DFT results

| compound | symmetry | case | method | result |
|---|---|---|---|---|
| Hf2VSe6 | - | sheet, -0.5% biaxial strain in its plane | WC | workfunction 5.50 eV |
| beta-MoGe$_{2}$ | - | +1% equibiaxial strain in (001) | CHGNet 0.3.0 (machine-learned potential) | strain energy E$_{s}$ 1.525 meV/atom; avg. in-plane stress (+ = tension) 1.433 GPa |
| GeHf$_{2}$O$_{6}$ | C2 | +1.2% equibiaxial strain in (100) | PBE | distance from oxygen to the furthest atom in its first coordination sphere 1.952 Å; lattice strain Δd/d$_{0}$ of the (100) planes 0.312 % |
| γ-TiAl | P4/mmm | ε_[100] = +2%, uniaxial | PBE | average volume per atom 16.4 Å^3/atom |